r2SCAN on r2SCAN+rVV10 geometries gives a surface Ir atom (bonded to 9 Ir, and to O of the adsorbate; 0.1 Å above the adsorbate-free surface's top heavy atom; one of 4 alike) beside the adsorbed product of the step O2 → O* + O* (O2 dissociates at its O-O bond) on bare Ir(111) (coverage 0.98 per nm²) (remark: the product may have lower forms) an atoms-in-molecules (AIM) charge on Ir in the ground state of 0.19 e, a final-state Bader charge of Ir, including the core-hole charge of 0.03 e and a range of initial-state Ir 4f7/2 core-level shifts among like atoms (max − min) of 0.14 eV.
DFT-r2SCAN predicts that Ir migration by the interstitial mechanism in TiSi2 in Fddd (axes a < b < c) has a q_Bader(Ir) at the transition state of -1.76 e, a transition-state iridium magnetic moment of 0 Bohr magnetons, a transition-state relaxation volume of 21.6 Å^3, a d_min(Ir-Si) at the TS of 2.32 Å and a d_min(Ir-Ti) at the TS of 2.52 Å.
DFT-r2SCAN gives a substitutional Ir impurity at the vanadium site in trigonal V2N (vanadium nitride) in P-31m a q_Bader(Ir) of -0.56 e, an atomic magnetic moment of iridium of 0 Bohr magnetons, an Ω_rel of 2.7 Å^3 and a closest Ir-N contact of 2.00 Å.
DFT-r2SCAN predicts that an interstitial Ir atom in cubic Ta in Im-3m has a q_Bader(Ir) of -1.99 e, an atomic magnetic moment of iridium of 0 Bohr magnetons, an Ω_rel of 24.2 Å^3 and a closest Ir-Ta contact of 2.35 Å.
DFT-r2SCAN predicts that vacancy-mediated Ir diffusion in tetragonal WSi2 (tungsten silicide) in I4/mmm (on W's site, paired with a vacancy of W) has a Bader charge of Ir in the lowest-energy configuration of -1.25 e, a m_Ir, lowest-energy state of 0 Bohr magnetons, a relaxation volume Ω_rel of the lowest-energy state of -3.6 Å^3, a closest Ir-Si contact in the lowest-energy structure of 2.60 Å and a closest Ir-W contact in the lowest-energy structure of 3.15 Å.
DFT-r2SCAN predicts that amorphous SiO2 (densified) containing one interstitial Ir atom (charge 0, mean over cells' lowest sites) (remark: the glass is a bond-switching model) has a net atomic charge of Ir from Bader analysis of -0.10 e and a net spin moment of 1 Bohr magnetons.
DFT-r2SCAN predicts that Ir hopping between interstitial positions in tetragonal Nb4N3 (niobium nitride) in I4/mmm has a q_Bader(Ir) at the transition state of -1.50 e, a transition-state iridium magnetic moment of 0 Bohr magnetons, a transition-state relaxation volume of 24.1 Å^3, a d_min(Ir-Nb) at the TS of 2.33 Å and a d_min(Ir-N) at the TS of 3.00 Å.
DFT-r2SCAN predicts that amorphous Hf2Si2O5N2 with one added Ir atom (charge +1, mean over cells' lowest sites) (remark: a learned potential made the glass) has a net atomic charge of Ir from Bader analysis of 0.43 e and a net spin moment of 0.0 Bohr magnetons.